DFT results

* C2/m TiO(20-1) on Cmcm NbB(010): r2SCAN+rVV10 work of separation per unit area 3.10 J m-2, minimum distance across the interface d_min 2.13 Å, work function of TiO minus that of NbB -1.47 eV
* Be(0001) on AlN(10−10) (wurtzite structure): r2SCAN+rVV10 (remark: this method failed its lab check) interface separation energy 1.94 J m-2, work of adhesion (limited to the metal's work of cohesion) 1.94 J m-2, equilibrium contact angle 92 °
* molybdenum (110) in contact with Al-terminated 312 MAX-type titanium aluminum carbide 312 (0001): r2SCAN+rVV10 interface separation energy 4.16 J m-2, work of adhesion (limited to the metal's work of cohesion) 4.16 J m-2, equilibrium contact angle 76 °, interface spacing 2.19 Å
* P63/mmc V2GaC (0001) on top of F-43m silicon carbide (110): r2SCAN+rVV10 (remark: this method failed a lab check: work of separation) work of separation per unit area 4.67 J m-2
* P21 HfZrO4(001) [ferroelectric hafnia (100)] on P42/nmc ZrO2(001): r2SCAN+rVV10 work of separation per unit area 3.49 J m-2, minimum distance across the interface d_min 2.13 Å, interface dipole barrier 0.17 eV
* Fd-3m silicon (110) on top of P-4m2 HgCdTe2 (100) [zincblende (110)]: r2SCAN+rVV10 work of separation per unit area 1.47 J m-2, minimum distance across the interface d_min 2.42 Å, interface dipole barrier 0.54 eV
* I-42d copper gallium sulfide (101) on top of I-42d copper aluminum disulfide (101), coincidence cell 2: r2SCAN+rVV10 work of separation per unit interface area 1.58 J m-2, closest atomic contact across the interface 2.26 Å, interface dipole potential step -0.30 eV
* P63/mmc boron nitride (0001) on top of Pnma lead chloride (001): r2SCAN+rVV10 work of separation per unit area 0.28 J m-2, minimum distance across the interface d_min 3.15 Å, interface dipole barrier -0.14 eV
* Pm-3m NdZn(100) on P4/nmm CuMnAs(001): r2SCAN+rVV10 work of separation per unit area 3.58 J m-2, minimum distance across the interface d_min 2.44 Å, work function of NdZn minus that of CuMnAs -0.43 eV
* Pnma germanium monosulfide (001) on top of Fm-3m hafnium oxide (110): r2SCAN+rVV10 work of separation per unit area 1.19 J m-2, minimum distance across the interface d_min 1.87 Å, interface dipole barrier 0.73 eV
* Cmcm SrSn (001) on top of Fm-3m sodium selenide (110): r2SCAN+rVV10 (remark: this method failed a lab check: work of separation) work of separation per unit area 0.64 J m-2
* Pmc21 AlGaN2 (010) [wurtzite (10-10)] on top of Pn-3m cuprous oxide (111): r2SCAN+rVV10 work of separation per unit area 2.38 J m-2, minimum distance across the interface d_min 1.89 Å, interface dipole barrier 0.03 eV